First-principles data

We ran PBEsol on HSE06 geometries on substitutional Cu in diamond (carbon) (charge -2, spin 1/2, about Cs symmetry, nucleus: C with 4 C at 1.52 to 1.55 Å, 3.88 Å from the atom with the most spin) and found that its ¹³C isotropic hyperfine parameter a_iso is 7.25 MHz, its b(¹³C) (where A∥ = a + 2b) is 0.81 MHz and its atomic spin population (Voronoi partitioning) is 0.006 electrons. We ran r2SCAN on HSE06 geometries on O on C's site next to a vacancy of Si in 3C-SiC [F-43m] (3C polytype, charge 0, spin 1, about C3v symmetry, nucleus: C with 3 Si at 1.83 Å, with the most spin, mean of 3 alike) (remark: in a test radical the isotropic part was over 25% off the all-electron value) and found that its ¹³C isotropic hyperfine parameter a_iso is 84.5 MHz and its b(¹³C) (where A∥ = a + 2b) is 23.8 MHz.